{"compound": "FeCo3Sn8", "space_group": "P422", "method": "BLYP", "remark": "doubtful: it includes the strain energy of another functional's geometry", "enthalpy of mixing ΔH_mix from the I4/mcm end members FeSn2 and CoSn2 [meV atom⁻¹]": 28.21}
{"compound": "trigonal TaNb5S6", "space_group": "P-31m", "system": "(0001) in-plane biaxial strain of +3%", "method": "LDA", "remark": "doubtful", "strain energy [meV atom⁻¹]": 25.17}
{"compound": "cubic La3SnO", "space_group": "Pm-3m", "method": "BLYP", "atomic volume [Å³ per atom]": 27.7}
{"compound": "tetragonal BaWSe4", "space_group": "I41/amd", "system": "(001) in-plane biaxial strain of -1%", "method": "r2SCAN", "unit-cell edge length a [Å]": 10.22, "c-axis length [Å]": 8.272, "density [g/cm³]": 4.899, "mean NN distance [Å]": 2.479, "minimum first-shell coordination distance d_min of Ba [Å]": 3.324, "maximum distance from Ba to its first-shell neighbors [Å]": 3.333}
{"compound": "AgInSeTe", "space_group": "I212121", "method": "SevenNet-0 (machine-learned potential)", "E_form [eV per atom]": -0.36}
{"compound": "cubic Mg3NSb", "space_group": "Pm-3m", "system": "(001) plane strained biaxially by +1.6%, remaining dimensions unchanged", "method": "SevenNet-0 (machine-learned potential)", "strain energy [meV atom⁻¹]": 4.581, "average of the two in-plane principal stresses (tension taken as positive) [GPa]": 2.637}
{"compound": "Ba3TaNbO8", "space_group": "R3m", "method": "r2SCAN", "direction-averaged optical dielectric constant": 3.510, "isotropically averaged refractive index n(λ → ∞)": 1.873}
{"compound": "triclinic Cs2Hg3Hf2S8", "space_group": "P-1", "method": "r2SCAN", "E_form [eV per atom]": -1.12}
{"compound": "tetragonal Ti3Fe2Ga", "space_group": "P4/mmm", "method": "HSE06", "remark": "without LO-TO splitting", "highest-frequency Γ mode without LO–TO splitting [1/cm]": 359}
{"compound": "trigonal In3Ga3S3Te2Se", "space_group": "P31m", "method": "PET-OMat-S+D3(BJ) (machine-learned potential)", "bulk modulus B [GPa]": 29}
{"compound": "cubic Mn2CoGe", "space_group": "F-43m", "system": "(001) in-plane biaxial strain of -3%", "method": "HSE06", "remark": "doubtful: the run may have ended in a false, metastable or unconverged electronic or spin state", "atomic volume [Å³ per atom]": 13.4}
{"compound": "orthorhombic Zr2NbIr", "space_group": "Ama2", "method": "GAM", "E_form [eV per atom]": -0.29}